First-principles data

formula	space group	case	method	result
LaYFe2Ge2Si4	Amm2	on the lattice of LaYRu2Ge2Si4	r2SCAN	mean nearest-neighbor separation 2.441 Å; mean distance d_avg of the 5 nearest atoms from the Fe site 2.291 Å
A15 Nb3Sn	Pm-3n, cubic	+2% strain along [111], no Poisson relaxation	r2SCAN	mean nearest-neighbor separation 2.749 Å; shortest Nb nearest-neighbour distance 2.670 Å; longest Nb bond length in the first coordination shell 3.322 Å